{"formula": "In5Ga3As4Sb4", "sg": "P1", "case": "neutral Ga-on-In antisite (site 2 of 5), 32-atom cell", "xc": "DFT-HSE06", "computed gap between filled and empty levels [eV]": 0.026}
{"formula": "Y6In2NO", "sg": "Fm-3m", "xc": "vdW-DF3-opt2", "density of states within about 0.4 eV of the Fermi level [states/eV per atom]": 0.474}
{"formula": "Ca2MoO5", "sg": "C2", "case": "(100) face, 4.3 Å thin film", "xc": "DFT-HSE06", "ionization potential [eV]": 5.68}
{"formula": "Y2Cr2C3", "sg": "C2/m", "case": "point defect B_C (3-fold site), 1 of 12 replaced", "xc": "r2SCAN+rVV10", "substitution energy [eV]": 0.40}
{"formula": "HfMoSi", "sg": "P-62m", "case": "(10-10) face, 12.1 Å thin film", "xc": "HSEsol", "density of states within about 0.2 eV of the Fermi level [states/eV per atom]": 0.534}
{"formula": "NaCoNi2O6", "sg": "C2/m", "case": "(010) surface, 12.5 Å film", "xc": "DFT-r2SCAN", "net magnetic moment [μB per atom]": 0.13}
{"formula": "ordered Sn0.25Si0.25Ge0.5", "sg": "Pmc2_1", "xc": "DFT-PBEsol", "computed band gap [eV]": 0.00}
{"formula": "chalcopyrite CuGaTe2", "case": "point defect Cr_Ga, 1 of 10 replaced", "xc": "DFT-r2SCAN", "substitution energy [eV]": 0.90}
{"formula": "Ag2HgGeS2Te2", "sg": "Fmm2", "case": "neutral Ge vacancy, 32-atom cell", "xc": "DFT-r2SCAN", "density of states within about 0.4 eV of the Fermi level [states/eV per atom]": 0.388}
{"formula": "Pd2Te3", "sg": "P-3m1", "case": "(10-10) face, 7.1 Å thin film", "xc": "DFT-r2SCAN", "computed band gap [eV]": 0.00}
{"formula": "Ba3SrSnS5", "sg": "Cm", "xc": "DFT (LDA)", "volume [Å³ per atom]": 28.5}
{"formula": "Ta2CSeTe", "sg": "P3m1", "case": "two-dimensional crystal, number of layers: 1", "xc": "r2SCAN+D3(BJ)", "mean distance to the nearest neighbour [Å]": 2.432, "height between the outermost atoms [Å]": 6.041, "lattice constant a [Å]": 3.368}